Computed values

r2SCAN+rVV10 gives F-43m CdSe(110) on Pm-3m CsPbCl3(100) a work of separation of 0.365 J/m², a shortest distance across of 2.56 Å and an interface dipole of 0.990 eV. r2SCAN+rVV10 gives hexagonal TaS₂(0001) on top of cubic ScF₃(110), fit 3 (remark: this method failed a lab check: work of separation) a work of separation of 0.141 J/m².